Calculated properties

Crystal; Space group; System; Theory; p-type Fermi surface complexity factor Nv*K* (10²¹ cm⁻³, 600 K); Peak thermoelectric power factor (PF) for holes at 600 K with a constant relaxation time of 10 fs [μW/(cm K²)]; Maximum p-type power factor along the best axis at 600 K (τ = 10 fs) [μW/(cm K²)]; Ratio of the maximum p-type power factor along the best axis to the worst-axis power factor at the same carrier concentration and 600 K
cesium scandium selenide CsScSe2; R-3m; temperature: 600, doping: 21; r2SCAN; 1.5; 23.4; 33.2; 8.1